When the (100) surface of HgSe (Pmmn) (8.7 Å film) is calculated with LDA, the electron affinity χ is 4.9 eV.
When a (110) slab of Bi2Ni2HfMg (I-42d, No. 122) (4.4 Å slab) is calculated with MS1, the electron affinity χ is 3.8 eV.
When the (010) surface of Li2PbGeS3Se (Cm) (18.4 Å film) is calculated with LDA, the electron affinity χ is 3.4 eV.
We ran HISS on a (010) slab of BiMnCuSe3 (P21/m, No. 11) (7.8 Å slab) (remark: not the ground state) and found that its electron affinity χ is 4.1 eV.
We ran rVV10 on a sheet of HfSe2 (R-3m) (1 layer) and found that its electron affinity χ is 5.0 eV.
When the (110) surface of Cd2OSe (I-42d) (3.9 Å film) is calculated with r²SCAN, the electron affinity χ is 3.9 eV.
When a (001) slab of BeRbI3 (C2/m, No. 12) (12.0 Å slab) is calculated with HISS, the electron affinity χ is 1.4 eV.
When a (010) slab of AlSr2GeAs (P21/m, No. 11) (12.8 Å slab) is calculated with optB88-vdW, the electron affinity χ is 3.2 eV.
When a (100) slab of CdCsAs (P4/nmm, No. 129) (6.9 Å slab) is calculated with LDA, the electron affinity χ is 2.7 eV.
We ran LDA on a (100) slab of ordered In0.4Ga0.6As0.6Sb0.4 (Imm2, No. 44) (4.2 Å slab) and found that its electron affinity χ is 3.9 eV.
We ran LDA on a 2D sheet of InSeF (C2/m, No. 12) (1 monolayer) and found that its electron affinity χ is 4.5 eV.
When the (010) surface of In3PSb2 (Cm) (13.4 Å film) is calculated with HSE06, the electron affinity χ is 3.8 eV.
We ran HISS on the (11-20) surface of MgCd3Se3Te (P3m1) (6.5 Å film) and found that its electron affinity χ is 3.5 eV.
We ran r²SCAN on a (010) slab of Sr6SeTe5 (C2/m, No. 12) (13.9 Å slab) and found that its electron affinity χ is 2.5 eV.
We ran rVV10 on a 2D sheet of HBiSe2O6 (Cc, No. 9) (thickness of 2 layers) (remark: doubtful) and found that its electron affinity χ is 2.6 eV.
We ran LDA on a (001) slab of CaLiAs (Pnma, No. 62) (3.9 Å slab) and found that its electron affinity χ is 2.1 eV.
We ran PBEsol on a (100) slab of ordered Sc0.25In0.5Al0.25N (I-4, No. 82) (9.6 Å slab) and found that its electron affinity χ is 5.1 eV.
We ran vdW-DF-cx on a 2D sheet of ordered W0.5Mo0.5S1.5Se0.5 (C2/m, No. 12) (1 monolayer) (remark: doubtful) and found that its electron affinity χ is 4.0 eV.
When the (11-20) surface of GaAlPAs (P3m1) (7.8 Å film) is calculated with TASK, the electron affinity χ is 3.4 eV.
We ran HSE06 on the (101) surface of LaAgF4 (P4/mmm) (13.2 Å film) and found that its electron affinity χ is 2.7 eV.
When a thin film exposing the (010) face of MgTe (ca. 14 Å thick, outermost tellurium exchanged for selenium) is calculated with PBEsol, the electron affinity χ is 3.6 eV.
When a 2D sheet of SnS (Cmc21, No. 36) (1 monolayer) is calculated with HSE06, the electron affinity χ is 2.9 eV. Experiment gives SnS (Pnma) an electron affinity of 3.65 eV (single crystal, 300 K, XPS and IPES).
When the (11-20) surface of MgPb3S2Se2 (R3m) (8.2 Å film) is calculated with PBEsol, the electron affinity χ is 3.4 eV.
When a (001) slab of CdSr2O3 (Immm, No. 71) (10.4 Å slab) is calculated with r²SCAN, the electron affinity χ is 1.2 eV.
We ran PBEsol on the (11-20) surface of Mg2Pb3S4Se (R-3m) (8.0 Å film) (remark: doubtful: the cells may differ in a second way, such as a distortion that only some of them made, so their differences needn't come from the stated change) and found that its electron affinity χ is 3.4 eV.
We ran PBEsol on the (001) surface of wolframite-type InVO4 (P2/c) (4.9 Å film) and found that its electron affinity χ is 5.5 eV.
When a (001) slab of CdNaRbO2 (C2/c, No. 15) (4.8 Å slab) is calculated with r²SCAN, the electron affinity χ is 1.3 eV.
When the (11-20) surface of NaHgF3 (R3c) (8.8 Å film) is calculated with r2SCAN+D3(BJ)-ATM, the electron affinity χ is 4.9 eV.
We ran r²SCAN on the (11-20) surface of RbSnInCl6 (P312) (10.6 Å film) and found that its electron affinity χ is 3.5 eV.
We ran r²SCAN on a (110) slab of ZnTe (17.1 Å slab) and found that its electron affinity χ is 3.3 eV. Measurements on ZnTe (cubic, F-43m) find an electron affinity of 3.5 eV.
We ran r2SCAN+rVV10 on a 2D sheet of TlGeF2Br (P21/m, No. 11) (thickness of 3 layers) (remark: doubtful: the cell may not be fully relaxed) and found that its electron affinity χ is 3.3 eV.
We ran r²SCAN on the (010) surface of FeBi2HfO6 (P21/c) (6.0 Å film) and found that its electron affinity χ is 3.5 eV.